formula, system, method, remark, result
"subsurface O_i in WSi2(112) (tetragonal, Si termination)", "1.2 O atoms/nm², lowest-energy site 2.15–4.3 Å below the surface", rev-vdW-DF2, -, Δz of O from the topmost clean-surface atoms (positive outward) -3.51 Å; O–Si NN distance 1.81 Å; O–W NN distance 2.03 Å; O Bader charge -1.58 e
substitutional O at the Mo site 2.4 Å below the Si-terminated Mo3Si(110) surface, structural relaxation displaces oxygen from the site, rev-vdW-DF2, -, Δz of O from the topmost clean-surface atoms (positive outward) -1.74 Å; off-center displacement of O 0.99 Å; O–Si NN distance 1.84 Å; O–Mo NN distance 2.03 Å; O Bader charge -1.28 e; maximum relaxation distance of any host atom 0.47 Å
interstitial oxygen just below the Al/Co-terminated (110) surface of CoAl, "most favorable subsurface site in the top 2.15 Å for the most weakly adsorbed atom at a coverage of 10.3 O atoms per nm² (7 per supercell), the rest left on the surface", rev-vdW-DF2, "metastable, as a structure with another adatom moved lies lower", Δz of O from the topmost clean-surface atoms (positive outward) -0.29 Å; O–Co NN distance 1.80 Å; O–Al NN distance 1.87 Å; shortest distance from this oxygen atom to another oxygen atom of the layer 2.41 Å; O Bader charge -1.40 e
O(ads) on the Si-terminated (111) face of NiSi2, "5.9 O/nm² adlayer (3 per cell), weakest-bound atom in its most stable position, in the presence of the other adatoms", rev-vdW-DF2, "the layer reconstructs the surface, and other reconstructions may be lower; metastable, as a structure with a displaced host atom lies lower", Δz of O from the topmost clean-surface atoms (positive outward) 1.45 Å; O–Si NN distance 1.70 Å; shortest distance from this oxygen atom to another oxygen atom of the layer 2.64 Å; O Bader charge -1.53 e
O absorbed interstitially just under the Al-terminated Al3Ti(110) surface, "most favorable subsurface site in the top 2.15 Å for the most weakly adsorbed atom at a coverage of 5.7 O atoms per nm² (4 per supercell), the rest left on the surface", rev-vdW-DF2, -, Δz of O from the topmost clean-surface atoms (positive outward) -0.81 Å; O–Al NN distance 1.83 Å; O–Ti NN distance 2.02 Å; shortest distance from this oxygen atom to another oxygen atom of the layer 2.71 Å; O Bader charge -1.70 e
(0001) face of titanium with one oxygen atom incorporated substitutionally in its first atomic layer, structural relaxation displaces oxygen from the site, rev-vdW-DF2, "magnetic, but relaxed without spin; metastable, as the impurity lies lower away from the site", Δz of O from the topmost clean-surface atoms (positive outward) -0.95 Å; off-center displacement of O 1.91 Å; O–Ti NN distance 2.02 Å; O Bader charge -1.37 e; maximum relaxation distance of any host atom 0.19 Å
(110) face of copper with one oxygen atom incorporated substitutionally in its first atomic layer, structural relaxation displaces oxygen from the site, rev-vdW-DF2, "metastable, as the impurity lies lower away from the site", Δz of O from the topmost clean-surface atoms (positive outward) 0.36 Å; off-center displacement of O 1.95 Å; O–Cu NN distance 1.88 Å; O Bader charge -0.93 e; maximum relaxation distance of any host atom 0.18 Å
Si-terminated TaSi2(10-12) slab with one O atom substituted for Si in its uppermost atomic plane, structural relaxation displaces oxygen from the site, rev-vdW-DF2, -, Δz of O from the topmost clean-surface atoms (positive outward) 0.32 Å; off-center displacement of O 1.66 Å; O–Ta NN distance 1.94 Å; O Bader charge -1.06 e; maximum relaxation distance of any host atom 0.19 Å
interstitial oxygen just below the Co/Si-terminated (100) surface of CoSi, "O areal density 1.3 nm⁻², energetically preferred site in the top 2.15 Å of the solid", rev-vdW-DF2, -, Δz of O from the topmost clean-surface atoms (positive outward) -1.44 Å; O–Si NN distance 1.78 Å; O–Co NN distance 1.90 Å; O Bader charge -1.47 e
the transition state for diffusion of O into the ferromagnetic Co(0001) surface, "2.1 O atoms/nm², between its most stable site up to 2.15 Å deep and that 2.15 to 4.3 Å deep", rev-vdW-DF2, -, Δz of O from the topmost clean-surface atoms (positive outward) -1.90 Å; O–Co NN distance 1.72 Å; O Bader charge -0.94 e; change in the slab's magnetic moment -0.4 μB
transition state for diffusion of O into the Si-terminated C54-TiSi2(111) surface, "axes a < b < c, 1.5 O atoms/nm², between its most stable site up to 2.15 Å deep and that 2.15 to 4.3 Å deep", rev-vdW-DF2, the clean surface is partly reconstructed, Δz of O from the topmost clean-surface atoms (positive outward) -2.86 Å; O–Si NN distance 1.81 Å; O–Ti NN distance 1.96 Å; O Bader charge -1.56 e
O in place of one Mo atom 5.0 Å below the Si-terminated tetragonal MoSi2(112) surface, O relaxes off the site, rev-vdW-DF2, -, Δz of O from the topmost clean-surface atoms (positive outward) -5.68 Å; off-center displacement of O 1.20 Å; O–Si NN distance 1.70 Å; O Bader charge -1.62 e; maximum relaxation distance of any host atom 0.25 Å
interstitial oxygen just below the Al/Ni-terminated (110) surface of NiAl, "most favorable subsurface site in the top 2.15 Å for the most weakly adsorbed atom at a coverage of 5.7 O atoms per nm² (4 per supercell), the rest left on the surface", rev-vdW-DF2, -, Δz of O from the topmost clean-surface atoms (positive outward) -1.19 Å; O–Al NN distance 1.80 Å; O–Ni NN distance 2.01 Å; shortest distance from this oxygen atom to another oxygen atom of the layer 2.71 Å; O Bader charge -1.44 e
(10-10) face of ruthenium with one oxygen atom incorporated substitutionally in its first atomic layer, structural relaxation displaces oxygen from the site, rev-vdW-DF2, "metastable, as the impurity lies lower away from the site", Δz of O from the topmost clean-surface atoms (positive outward) 0.98 Å; off-center displacement of O 2.09 Å; O–Ru NN distance 1.86 Å; O Bader charge -0.77 e; maximum relaxation distance of any host atom 0.11 Å
(100) face of rhodium with one oxygen atom incorporated substitutionally in its first atomic layer, structural relaxation displaces oxygen from the site, rev-vdW-DF2, -, Δz of O from the topmost clean-surface atoms (positive outward) 0.96 Å; off-center displacement of O 2.31 Å; O–Rh NN distance 1.99 Å; O Bader charge -0.77 e; maximum relaxation distance of any host atom 0.12 Å
O in place of one Cu atom 1.0 Å below the Al-terminated θ-CuAl2(001) surface, O relaxes off the site, rev-vdW-DF2, -, Δz of O from the topmost clean-surface atoms (positive outward) 0.52 Å; off-center displacement of O 1.70 Å; O–Al NN distance 1.86 Å; O Bader charge -1.75 e; maximum relaxation distance of any host atom 1.09 Å
one O atom replacing one Si atom 5.6 Å under the Si-terminated (021) face of ZrSi2, axes c < a < b, rev-vdW-DF2, -, Δz of O from the topmost clean-surface atoms (positive outward) -4.91 Å; off-center displacement of O 0.78 Å; O–Si NN distance 1.81 Å; O–Zr NN distance 2.20 Å; O Bader charge -1.44 e; maximum relaxation distance of any host atom 0.15 Å
subsurface interstitial O under the Pt(111) surface, "2.1 O atoms/nm², most stable site 2.15 to 4.3 Å deep", rev-vdW-DF2, -, Δz of O from the topmost clean-surface atoms (positive outward) -2.77 Å; O–Pt NN distance 2.00 Å; O Bader charge -0.71 e
the transition state for diffusion of O into the Si-terminated IrSi(011) surface, "axes b < a < c, 1.3 O atoms/nm², between its most stable site on the surface and that up to 2.15 Å deep", rev-vdW-DF2, -, Δz of O from the topmost clean-surface atoms (positive outward) -2.39 Å; O–Si NN distance 1.69 Å; O–Ir NN distance 2.09 Å; O Bader charge -1.31 e
substitutional O at a lattice site 4.6 Å below the stepped Ir(211) surface, structural relaxation displaces oxygen from the site, rev-vdW-DF2, -, Δz of O from the topmost clean-surface atoms (positive outward) -3.62 Å; off-center displacement of O 1.02 Å; O–Ir NN distance 2.02 Å; O Bader charge -0.75 e; maximum relaxation distance of any host atom 0.09 Å
substitutional O at a site 4.6 Å below the Nb(110) surface, structural relaxation displaces oxygen from the site, rev-vdW-DF2, -, Δz of O from the topmost clean-surface atoms (positive outward) -4.61 Å; off-center displacement of O 1.53 Å; O–Nb NN distance 2.12 Å; O Bader charge -1.28 e; maximum relaxation distance of any host atom 0.36 Å
(100) face of palladium with one oxygen atom incorporated substitutionally in its first atomic layer, structural relaxation displaces oxygen from the site, rev-vdW-DF2, -, Δz of O from the topmost clean-surface atoms (positive outward) 0.88 Å; off-center displacement of O 2.39 Å; O–Pd NN distance 1.99 Å; O Bader charge -0.69 e; maximum relaxation distance of any host atom 0.13 Å
TS for inward diffusion of O at Al-terminated Al3Ta(110), "between the most favorable site in the first 2.15 Å below the surface and the most favorable one 2.15–4.3 Å down, 1.4 O atoms/nm²", rev-vdW-DF2, -, Δz of O from the topmost clean-surface atoms (positive outward) -1.03 Å; O–Al NN distance 1.85 Å; O–Ta NN distance 2.07 Å; O Bader charge -1.73 e
O in-diffusion saddle point for the mixed Al–Sc termination of Al3Sc(111), "the most weakly bound atom of an adsorbed layer of 10.3 O atoms/nm² (9 per cell), with the others left on the surface, between its most stable site up to 2.15 Å deep and that 2.15 to 4.3 Å deep", rev-vdW-DF2, "the layer reconstructs the surface, and other reconstructions may be lower", Δz of O from the topmost clean-surface atoms (positive outward) -1.29 Å; O–Al NN distance 1.86 Å; O–Sc NN distance 2.27 Å; shortest distance from this oxygen atom to another oxygen atom of the layer 2.53 Å; O Bader charge -1.79 e